Simulation summary

According to r²SCAN, Ba2TaO4 [I4/mmm, no. 139] has a formation energy of -3.06 eV/atom.
At the r2SCAN+rVV10 with HSE06 band edges level, single-layer α-In2Se3 (tetrahedral In down)/Re(10-10) (remark: the sheet didn't stay whole; this method failed a lab check: a barrier's change between two contacts, against spectra) shows an electron barrier of 0.262 eV and a hole barrier of 1.28 eV.
At the r2SCAN+rVV10 with HSE06 band edges level, a face-centered cubic Al(111) contact on tetragonal KAgO(101) (remark: this method failed a lab check: a barrier's change between two metals on one substrate) shows an electron barrier of 1.01 eV and a hole barrier of 1.95 eV.
According to r2SCAN+rVV10, LiF(001) covered by Sb(0001) (remark: this method failed a lab check: a work of adhesion's change between two substrates) has a work of separation of 0.190 J/m², a work of adhesion (at most twice the metal's surface energy) of 0.190 J/m² and a contact angle of 112 degrees.